Simulation summary

- slab model of the orthorhombic Pca21 ZrO2 (010) surface (free-standing, 6 cation layers), c as the polar axis, unpassivated: HSE06 on r²SCAN+rVV10 geometries (remark: not checked against measurements) surface energy (mean of both faces) 1.7 J/m², energy relative to the bulk monoclinic (P21/c) phase 549.5 meV per cation, energy of the crystal that it was cut from relative to the bulk monoclinic (P21/c) phase 62.7 meV per cation, magnitude of the difference between its faces' vacuum levels 0.00 eV
- unsupported 6-cation-layer HfO2 (101) slab cleaved from the tetragonal P42/nmc phase, hkl in the 3.6 × 3.6 × 5.2 Å cell setting, 1×2 surface supercell, pristine surfaces: r²SCAN on r²SCAN+rVV10 geometries (remark: not checked against measurements; it may have no barrier to the lower form; only metastable) surface energy (mean of both faces) 1.3 J/m², energy relative to the bulk monoclinic (P21/c) phase 449.1 meV per cation, magnitude of the difference between its faces' vacuum levels 0.00 eV
- slab model of the orthorhombic Pca21 Hf0.5Zr0.5O2 (011) surface (free-standing, 4 cation layers), 3 H2O adsorbed per side and 1 H⁺ moved to the negative side from the positive side for every 37 Å², alternately stacked Hf and Zr planes, polar direction parallel to c: r²SCAN on r²SCAN+rVV10 geometries (remark: not checked against measurements) surface energy (mean of both faces, relative to the crystal and free H2O at 0 K) -0.1 J/m², energy relative to the bulk monoclinic (P21/c) phase and free H2O at 0 K -28.2 meV per cation, energy of the crystal that it was cut from relative to the bulk monoclinic (P21/c) phase 54.6 meV per cation, energy change from the bare film (per cell, taking up H2O, negative if favorable) -8.983 eV